DFT results

Task: estimate the r2SCAN result for an In atom (bonded to 5 O and 1 H; to 6 O without the defect; 1.94 Å from the defect) at an O vacancy holding two H (charge +2; as one H on metal and a hydroxyl; the missing O was bonded to 4 In; nearest metals In at 1.9 Å, In at 2.0 Å, In at 2.4 Å, In at 2.6 Å and In at 3.3 Å) in amorphous In-Zn oxide (In:Zn = 2:1) (remark: such values missed their lab check, which had only other elements; a learned potential made the glass; includes a lasting rearrangement of the glass).
Answer: ¹¹⁵In nuclear quadrupole coupling constant (C_Q) -212 MHz and η (EFG) 0.63